Within r2SCAN, B2 DyMg is found to have a wavelength (dip in reflectance) of 480 nm and a reflectance (dip in reflectance) of 52 %. Within r2SCAN, AuO6Pd3 (Cmmm, no. 65) is found to have an interband ε2 (3 eV) of 13 and an interband ε2 (5 eV) of 5.2. Ag3I8Np (R-3m, no. 166) was studied in r2SCAN+rVV10, where its volume equals 35.5 Å³ per atom. AlH6Nd (R-3m, no. 166) was studied in r2SCAN, where its electron effective mass equals 0.32 electron masses. AgBa2NiZn6 (Fm-3m, no. 225) was studied in r2SCAN, where its states at the Fermi level per eV per atom of its element (Ba 5d) equals 1.67, its states at the Fermi level per eV per atom of its element (Ni 3d) equals 0.49, its states at the Fermi level per eV per atom of its element (Ag 4d) equals 0.060 and its states at the Fermi level per eV per atom of its element (Zn 3d) equals 0.008. Within HSE06, Se2SnY3 (C2/c, no. 15) is found to have a calculated band gap with spin-orbit coupling of 0.00 eV. Within r2SCAN, Ta14W (P42/mnm, no. 136) is found to have a resistivity times mean free path along worst axis of 35.7 ×10⁻¹⁶ Ω m². Ca3Cl8Pb (R-3m, no. 166) was studied in r2SCAN shifted to the HSE06 gap + SOC, where its refractive index at long wavelengths equals 1.79, its electronic permittivity equals 3.21, its refractive index at 589 nm equals 1.83, its birefringence at long wavelengths equals 0.073, its birefringence at 589 nm equals 0.080 and its Abbe number equals 28. Within r2SCAN, Ag2BaMgO8V2 (P-3, no. 147) is found to have a mean Bader charge (Ag) of 0.68 e, a mean Bader charge (Ba) of 1.66 e, a mean Bader charge (Mg) of 1.77 e, a mean Bader charge (V) of 2.22 e and a mean Bader charge (O) of -1.16 e. GdSiTa (P4/nmm, no. 129) was studied in r2SCAN, where its colour CIELAB (L*) equals 75, its colour CIELAB (a*) equals 0.00, its colour CIELAB (b*) equals 2 and its colour CIELAB (C*) equals 2. Ac2N4Sr3 (C2/m, no. 12) was studied in HSE06, where its calculated band gap equals 0.00 eV. Ag2S3Si (Cc, no. 9) was studied in r2SCAN, where its elastic constant (C11) equals 69.0 GPa, its elastic constant (C12) equals 45.5 GPa, its elastic constant (C13) equals 41.0 GPa, its elastic constant (C22) equals 102 GPa, its elastic constant (C23) equals 49.1 GPa and its elastic constant (C33) equals 92.1 GPa. Fe2GdSi2 (I4/mmm, no. 139) was studied in r2SCAN, where its bulk modulus equals 126 GPa. Within r2SCAN, ordered Nb3In0.75Ga0.25 (Pmmm, no. 47) is found to have a width of hyperbolic range of 0.00 eV and a mean interband ε2 from 800 to 2500 nm of 46. CoF6Li (P-1, no. 2) was studied in r2SCAN+U shifted to the HSE06 gap, where its refractive index at long wavelengths equals 1.96, its electronic permittivity equals 3.86, its refractive index at 589 nm equals 2.13, its birefringence at long wavelengths equals 0.034, its birefringence at 589 nm equals 0.057 and its Abbe number equals 6.2. MgCoCm2O6 (P21/c, no. 14) was studied in r2SCAN+U, where its electron mass (along b) equals 7.1 m_e, its electron mass (at 13° from the normal to the bc plane) equals 8.9 m_e and its electron mass (at 13° from c) equals 39 m_e.